Simulation summary

Li (space group Im-3m), (110) surface, 4.9 Å film | PBEsol | computed band gap: 0.0 eV; vs measured: bulk Li (bcc, Im-3m): band gap 0 eV (a metal, no gap)
γ-Y2Si2O7 (space group P21/c), (010) surface, 5.4 Å film | HSE06@PBE | computed band gap: 5.4 eV
orthorhombic MoTi2Si6 (space group No. 21) | PBE | computed band gap: 0.0 eV
(11-20)-oriented trigonal Zn2CaAsSb surface (space group No. 156), 8.5 Å slab | PBEsol | computed band gap: 0.7 eV
double perovskite WMgCa2O6 | HSE06@PBE | computed band gap: 5.2 eV
TiMg (space group Pm-3m), (110) surface, 9.4 Å film | PW91 | computed band gap: 0.0 eV
rhombohedral BiSbSeTe2 (space group No. 160), freestanding sheet, 2 monolayers | HSE06 | computed band gap: 0.7 eV
monoclinic In2AlSc3N6 (space group No. 12) | optB88-vdW | computed band gap: 1.7 eV